Calculated properties

1. aqueous conversion of [MoO(C4H4O6)(OH)(H2O)2] (distorted octahedral, doublet, ligand bound by 1 alcohol O and 1 carboxyl O, protonated at alcohol O and carboxyl O) to [MoO(C4H4O6)(OH)(H2O)] (trigonal bipyramidal, doublet, ligand bound by 1 alcohol O and 1 carboxyl O, protonated at alcohol O and carboxyl O), balanced by liquid water; ligand, in any protonation state: L-tartrate: PBE0-D3(BJ)/SMD//B3LYP-D4 with no outer waters (remark: not checked against measurements) standard Gibbs energy change at 25 °C -15.7 kJ/mol
2. aqueous conversion of [Zr(HPO4)2(OH)(H2O)2]⁻ (pentagonal bipyramidal, singlet, ligand bound by 4 phosphoryl O, protonated at phosphoryl O ×2) to [Zr(HPO4)(H2PO4)(OH)2(H2O)]⁻ (octahedral, singlet, ligand bound by 3 phosphoryl O, protonated at phosphoryl O ×3), balanced by liquid water; ligand, in any protonation state: phosphate: r²SCAN-D4/SMD//B3LYP-D4 with no outer waters (remark: not checked against measurements) standard Gibbs energy change at 25 °C 0.0 kJ/mol
3. the aqueous conversion of [Ce(C3H2O4)(OH)(H2O)4]⁺ (distorted pentagonal bipyramidal, singlet, ligand bound by 2 carboxyl O) to [CeO(C3H3O4)(H2O)5]⁺ (pentagonal bipyramidal, singlet, ligand bound by 1 carboxyl O, protonated at carboxyl O), balanced by liquid water; ligand, in any protonation state: malonate: LC-ωPBE-D3(BJ)/SMD//B3LYP-D4 with no outer waters (remark: not checked against measurements) standard Gibbs energy change at 25 °C -4.1 kJ/mol
4. the aqueous conversion of [Pb(HPO4)(H2O)4] (roughly square pyramidal, singlet, ligand bound by 1 phosphoryl O, protonated at phosphoryl O) to [Pb(HPO4)(H2O)3] (pyramidal, with the ion at the apex, singlet, ligand bound by 1 phosphoryl O, protonated at phosphoryl O), balanced by liquid water; ligand, in any protonation state: phosphate: PBE0-D3(BJ)/SMD//B3LYP-D4 with no outer waters (remark: not checked against measurements) standard Gibbs energy change at 25 °C -11.7 kJ/mol
5. the aqueous conversion of [Fe(C2H3O2)2(H2O)4] (octahedral, quintet, ligand bound by 2 carboxyl O) to [Fe(C2H3O2)2(H2O)2] (octahedral, quintet, ligand bound by 4 carboxyl O), balanced by liquid water; ligand, in any protonation state: acetate: LC-ωPBE-D3(BJ)/SMD//B3LYP-D4 with no outer waters (remark: not checked against measurements) standard Gibbs energy change at 25 °C -9.7 kJ/mol
6. the aqueous conversion of [Hf(C3H2O4)2(OH)(H2O)2]⁻ (pentagonal bipyramidal, singlet, ligand bound by 4 carboxyl O) to [Hf(C3H2O4)2(OH)(H2O)]⁻ (octahedral, singlet, ligand bound by 4 carboxyl O), balanced by liquid water; ligand, in any protonation state: malonate: r²SCAN-D4/SMD//B3LYP-D4 with no outer waters (remark: not checked against measurements) standard Gibbs energy change at 25 °C -0.6 kJ/mol
7. aqueous conversion of [Mo(HPO4)(H2O)5]⁺ (octahedral, quartet, ligand bound by 1 phosphoryl O, protonated at phosphoryl O) to [Mo(H2PO4)(OH)(H2O)4]⁺ (octahedral, quartet, ligand bound by 1 phosphoryl O, protonated at phosphoryl O ×2), balanced by liquid water; ligand, in any protonation state: phosphate: LC-ωPBE-D3(BJ)/SMD//B3LYP-D4 with no outer waters (remark: not checked against measurements) standard Gibbs energy change at 25 °C 1.4 kJ/mol
8. the aqueous conversion of [Te(C2H3O2)(OH)3(H2O)2] (octahedral, singlet, ligand bound by 1 carboxyl O) to [Te(C2H3O2)(OH)3(H2O)] (square pyramidal, singlet, ligand bound by 1 carboxyl O), balanced by liquid water; ligand, in any protonation state: acetate: ωB97M-V/SMD//B3LYP-D4 with 12 explicit outer waters and a learned potential's vibrations (remark: not checked against measurements; unsure by about 10 kJ/mol) standard Gibbs energy change at 25 °C 18.0 kJ/mol